Simulation summary

SiHN(CH3)2* dissociation into N(CH3)2* + SiH* on the silicon-terminated (210) surface of HfSi (b < c < a setting) by rev-vdW-DF2 (remark: this method missed its lab check) → activation barrier relative to the adsorbed reactant 0.94 eV
the reaction Ir(hfac)(CO)2* → Ir(hfac)(CO)* + CO* on Ir(111), hfac: hexafluoroacetylacetonate by optB88-vdW//rev-vdW-DF2 (remark: the same calculation in rev-vdW-DF2 missed its lab check) → activation barrier relative to the adsorbed reactant 0.30 eV, transition-state energy referenced to the vapour-phase reactant -2.54 eV
MoOBr3(ads) → MoOBr2(ads) + Br(ads) on the Mo(111) surface by optB88-vdW//rev-vdW-DF2 (remark: the same calculation in rev-vdW-DF2 missed its lab check) → activation barrier relative to the adsorbed reactant 0.02 eV
CH3CHCH2(ads) → CH2CHCH2(ads) + H(ads) on the Co(0001) surface by rev-vdW-DF2 (remark: this method missed its lab check) → activation barrier relative to the adsorbed reactant 0.53 eV, transition-state energy referenced to the vapour-phase reactant -0.62 eV